{"formula": "K2PtS2(011) [Immm]/Te(10-10) [P3121] interface, fit 2", "xc": "r²SCAN+rVV10 with HSE06 band edges", "VBO (K2PtS2 − Te) [eV]": -0.209, "CBO (K2PtS2 − Te) [eV]": 1.78}
{"formula": "Cmm2 V2MoO8(010) on P63/mmc InSe(0001)", "xc": "r²SCAN+rVV10 with HSE06 band edges", "VBO (V2MoO8 − InSe) [eV]": -1.85, "CBO (V2MoO8 − InSe) [eV]": -1.02}
{"formula": "I4/mmm Rb2HgO2(001) on P42/mnm TiO2(100)", "xc": "r²SCAN+rVV10 with HSE06 band edges", "VBO (Rb2HgO2 − TiO2) [eV]": 2.25, "CBO (Rb2HgO2 − TiO2) [eV]": 2.27}
{"formula": "Ta2O5(100) [C2/c]/ZnTe(110) [F-43m] interface", "xc": "r²SCAN+rVV10 with HSE06 band edges", "VBO (Ta2O5 − ZnTe) [eV]": -3.32, "CBO (Ta2O5 − ZnTe) [eV]": -0.670}
{"formula": "Pmn21 Cu2HgSiSe4(010) on Pnma YF3(101)", "xc": "r²SCAN+rVV10 with HSE06 band edges", "VBO (Cu2HgSiSe4 − YF3) [eV]": 5.25, "CBO (Cu2HgSiSe4 − YF3) [eV]": -4.03}
{"formula": "CdSnAs2(110) [I-42d]/BaSnO3(100) [Pm-3m] interface, fit 4", "xc": "r²SCAN+rVV10 with HSE06 band edges", "VBO (CdSnAs2 − BaSnO3) [eV]": 2.45}
{"formula": "LaP(100) [Fm-3m]/InP(100) [F-43m] interface", "xc": "r²SCAN+rVV10 with HSE06 band edges", "VBO (LaP − InP) [eV]": 0.243, "CBO (LaP − InP) [eV]": -1.06}
{"formula": "Bi2S3(100) [Pnma]/CdTe(110) [F-43m] interface", "xc": "r²SCAN+rVV10 with HSE06 band edges", "VBO (Bi2S3 − CdTe) [eV]": -0.847, "CBO (Bi2S3 − CdTe) [eV]": -0.512}
{"formula": "Si2N2O(010) [Cmc21]/BeO(11-20) [P63mc] interface", "xc": "r²SCAN+rVV10 with HSE06 band edges", "VBO (Si2N2O − BeO) [eV]": 1.84, "CBO (Si2N2O − BeO) [eV]": -1.10}
{"formula": "ZnS(110) [F-43m]/AgAlS2(110) [I-42d] interface", "xc": "r²SCAN+rVV10 with HSE06 band edges", "VBO (ZnS − AgAlS2) [eV]": -0.440, "CBO (ZnS − AgAlS2) [eV]": -0.228}
{"formula": "SrTiO3(100) [Pm-3m]/SiC(100) [F-43m] interface, fit 2", "xc": "r²SCAN+rVV10 with HSE06 band edges", "VBO (SrTiO3 − SiC) [eV]": -1.96, "CBO (SrTiO3 − SiC) [eV]": -0.847}
{"formula": "NiSi3P4(102) [I-42m]/GaAsO4(01-12) [P3121] interface", "xc": "r²SCAN+rVV10 with HSE06 band edges", "VBO (NiSi3P4 − GaAsO4) [eV]": 4.09, "CBO (NiSi3P4 − GaAsO4) [eV]": -0.310}
{"formula": "P63/mmc LiO(11-20) on I-42d CuAlSe2(110), fit 2", "xc": "r²SCAN+rVV10 with HSE06 band edges", "VBO (LiO − CuAlSe2) [eV]": -0.720, "CBO (LiO − CuAlSe2) [eV]": 1.33}
{"formula": "SnSe2(0001) [P-3m1]/ZnO(0001)A [P63mc] interface", "xc": "r²SCAN+rVV10 with HSE06 band edges", "VBO (SnSe2 − ZnO) [eV]": -0.0727, "CBO (SnSe2 − ZnO) [eV]": -1.33}
{"formula": "BaHBr(001) [P4/nmm]/Ag2ZnSiS4(010) [Pc] interface", "xc": "r²SCAN+rVV10 with HSE06 band edges", "VBO (BaHBr − Ag2ZnSiS4) [eV]": -0.193, "CBO (BaHBr − Ag2ZnSiS4) [eV]": 0.906}
{"formula": "R-3m RbYS2(0001) on P-3m1 MgI2(0001)", "xc": "r²SCAN+rVV10 with HSE06 band edges", "VBO (RbYS2 − MgI2) [eV]": 3.73, "CBO (RbYS2 − MgI2) [eV]": 2.81}